{"formula": "Pd2PtSe6", "sg": "C2/m, No. 12", "xc": "r2SCAN+rVV10", "plasma frequency [eV]": 0.79, "rms Fermi velocity [×10⁵ m/s]": 2.12, "resistivity times mean free path [×10⁻¹⁶ Ω m²]": 182, "lowest plasma frequency [eV]": 0.73, "highest plasma frequency [eV]": 0.86, "resistivity times mean free path along best axis [×10⁻¹⁶ Ω m²]": 142}
{"formula": "CaScO(BO3)", "sg": "Pnma, No. 62", "xc": "DFT (r2SCAN)", "shear modulus [GPa]": 55.1, "Young's modulus [GPa]": 144, "Poisson ratio": 0.30, "density [g/cm³]": 3.29, "hydrostatic bulk modulus [GPa]": 120, "universal anisotropy index": 0.82}
{"formula": "RaGdAgS3", "sg": "C2/m, No. 12", "xc": "r2SCAN+rVV10", "energy above hull [meV/atom]": 16, "cohesive energy [eV/atom]": 4.89, "density [g/cm³]": 6.35}
{"formula": "LaPdScTe3", "sg": "P21/m, No. 11", "xc": "r2SCAN+rVV10", "remark": "metallic, and in good metals electrons carry most of the heat", "bulk over shear modulus": 2.35, "longitudinal sound speed [km/s]": 3.57, "transverse sound speed [km/s]": 1.86, "mean sound speed [km/s]": 2.08, "Debye temperature [K]": 206, "minimum lattice thermal conductivity [W/(m K)]": 0.45}